Computed values

[GGA-PBEsol] LaNi5Ge3 (Cmcm), O_i defect: O binding energy (one added atom) = 2.15 eV, relaxation volume Ω_rel of an interstitial oxygen atom = 8.6 Å3, change in total cell magnetisation on addition of one oxygen atom = 0.00 μB
[r2SCAN+U] Ra7Ca2Mn3V2O20 (R-3m): volume = 15.7 Å³ per atom
[r2SCAN+rVV10] In2AsSe (P4/mmm), (110) surface: γ_surf = 0.50 J/m²
[r2SCAN+rVV10] CaZn2F6 (Pbcn): net magnetic moment μ = 0.00 μB/atom
[r²SCAN] MnCo6Al5 (P-3m1) (remark: the magnetic order is undecided): maximum local moment m_max = 3.22 μB, μ_0M_s = 0.00 T, Fermi-level spin polarization magnitude = 0.00 %, E(lowest non-FM order) − E(FM) = -3 meV per magnetic atom
[r2SCAN+rVV10] Y2AlTe (Cmcm): shear modulus G = 41 GPa, Young's modulus = 101 GPa
[r²SCAN] La5Si3 (P6_3/mcm): volumetric mass density = 5.36 g/cm³, formation energy ΔEcp relative to the most competing phases = 31 meV/atom, cohesive energy per atom = 4.85 eV atom⁻¹, DOS at the Fermi level = 0.69 per eV per atom; vs experiment: La5Si3 (I4/mcm): density = 5.828 g/cm³ (X-ray)
[r²SCAN] Ta2Ni3Ge (P6_3/mmc): net magnetic moment μ = 0.50 μB/atom
[r²SCAN] YCo9Si4(001) slab (I4/mcm): γ_surf = 2.38 J/m²
[r²SCAN] LaIr5Si2 (Immm), (112) surface: γ_surf = 1.98 J/m²
[BEEF-vdW, on RPBE's structures] Zr3Sn4Sb2(201) slab (C2): E_ads(H) from BEEF-vdW = -0.25 eV
[r²SCAN] Nb36CrSi23 (Pmm2): maximum local moment m_max = 2.37 μB, μ_0M_s = 0.03 T, Fermi-level spin polarization magnitude = 4 %, E(lowest non-FM order) − E(FM) = 7 meV per magnetic atom
[HSE06, as a correction to r2SCAN+rVV10] InAsO3(001) slab (Pnma), atoms: as cut: HSE06 depth of the valence band maximum below the vacuum level = 7.27 eV, E_vac − EC (HSE06) = 3.85 eV
[r²SCAN] ThRu2B2(101) slab (Fddd): E_vac − EF = 4.00 eV
[HSE] MnGaF5 (C2/c): calculated min. direct gap = 4.85 eV, calculated SOC-corrected band gap = 4.83 eV
[r²SCAN] Zr2Ti3Ge4 (Pnma): volume = 17.1 Å³ per atom
[r²SCAN] Zr4InN2 (Cmcm): net magnetic moment μ = 0.00 μB/atom
[r²SCAN] CsErCdTe3 (Cmcm): formation enthalpy = -1.30 eV atom⁻¹
[r²SCAN] Tl5Pb(100) slab (Cmmm): E_vac − EF = 3.65 eV
[r2SCAN+U] cubic cesium manganese trifluoride: shear modulus G = 34 GPa, Young's modulus = 87 GPa
[r2SCAN+rVV10] Ga4SnO8 (C2/m): volumetric mass density = 5.86 g/cm³, formation energy ΔEcp relative to the most competing phases = 17 meV/atom, cohesive energy per atom = 5.04 eV atom⁻¹
[r2SCAN+U] Sr2MnO4 (I4/mmm): shear modulus G = 85 GPa, Young's modulus = 212 GPa
[r²SCAN] Ti8Pb (I4/mmm): bulk modulus B0 = 106 GPa
[r²SCAN] Ca3GaGe3 (Imm2): volumetric mass density = 4.06 g/cm³, formation energy ΔEcp relative to the most competing phases = 33 meV/atom, cohesive energy per atom = 3.63 eV atom⁻¹, DOS at the Fermi level = 0.35 per eV per atom
[HSE06+D3] InSbTe3 (R3m): formation enthalpy = -0.24 eV atom⁻¹
[HSE06, as a correction to r2SCAN+U+rVV10] Mg3NiO4(100) slab (Pm-3m) (remark: from the mean of two faces 0.4 eV apart): HSE06 depth of the valence band maximum below the vacuum level = 5.78 eV, E_vac − E_CBM (HSE06, most stable face) = 0.69 eV
[HSE] Sr2ScGaO5 (Ima2): calculated band gap Eg = 4.50 eV
[RPBE] Fe2Pd3(001) slab (Cmcm): RPBE adsorption energy of O = 0.052 eV
[r2SCAN+rVV10] KAuI3 (P21/c), neutral I vacancy: total magnetic moment difference (cell with one vacancy minus perfect cell) = 0.99 μB
[G0W0 with the Bethe-Salpeter equation (from r2SCAN)] rhombohedral lanthanum gallate (R-3c) (remark: estimated for the indirect exciton, with the direct one at 5.81 eV): calculated Eg^opt (G0W0+BSE) = 5.70 eV; vs experiment: LaGaO3 (orthorhombic perovskite, Pnma): band gap = 4.4 eV
[r²SCAN] ordered Cd0.75Zn0.25O (Pmn2_1): bulk modulus B0 = 116 GPa
[r2SCAN+rVV10] K8Pb3SnCl16 (C2/m): net magnetic moment μ = 0.00 μB/atom